{"formula": "zircon-type NdCrO4", "xc": "GGA-PBEsol", "formation energy from the elements [eV per atom]": -2.62}